Computed values

Crystal & Space group & Case & Functional & Remark & Result \\
\hline
Ni3Ag3Sn2 & P4mm & - & vdW-DF-cx & - & average DOS within approximately ±0.2 eV of the Fermi level 0.612 states/eV per atom \\
W5Mo2 & I4/mmm & - & AM05 & - & average DOS within approximately ±0.2 eV of the Fermi level 0.509 states/eV per atom \\
BVSi₂ & R3m & 2 GPa & GGA-PBEsol & - & average DOS within approximately ±0.2 eV of the Fermi level 0.446 states/eV per atom; ⟨v_F⟩ 4.686 10⁵ m/s \\
MnTe & P63/mmc & at 6 GPa & LDA & doubtful & average DOS within approximately ±0.2 eV of the Fermi level 0.461 states/eV per atom \\
cupric oxide (CuO) & P4₂/mmc & +1.2% (001) biaxial strain & GGA-PBEsol & - & average DOS within approximately ±0.2 eV of the Fermi level 0.539 states/eV per atom; ⟨v_F⟩ 3.095 10⁵ m/s; strain energy 1.606 meV/atom; mean biaxial stress (tension positive) 2.304 GPa \\
WC-type molybdenum phosphide & - & ε = +3.6% along [11-20], all other strain components zero & LDA & - & average DOS within approximately ±0.2 eV of the Fermi level 0.452 states/eV per atom; ⟨v_F⟩ 5.552 10⁵ m/s \\
PbGe₂SnTe₅ & P3m1 & - & WC & - & average DOS within approximately ±0.2 eV of the Fermi level 0.497 states/eV per atom \\
V₂Se₅ & I4/mmm & - & RPBE & - & average DOS within approximately ±0.2 eV of the Fermi level 0.738 states/eV per atom \\